At the GGA-PBE level, β-Si3N4 in P63/m shows a ρ of 3.128 g cm⁻³, a mean nearest-neighbour distance of 1.745 Å, a lattice parameter a of 7.665 Å, a cell length c of 2.927 Å and an average distance from Si to its 4 nearest neighbors of 1.747 Å. Experiment gives it a density of 3.25 g/cm³ (ceramic, 298 K, hot-pressed commercial grade, NC 132) and a = 7.59, c = 2.92 Å (β, powder, X-ray and electron diffraction).
According to GGA-PBE, the (010) facet of ordered Sn<sub>0.25</sub>Si<sub>0.75</sub> in Fmm2, no. 42 (slab thickness 9.7 Å, H-passivated) has a surface formation energy with respect to the bulk and H<sub>2</sub> molecules of 0.278 J/m^2.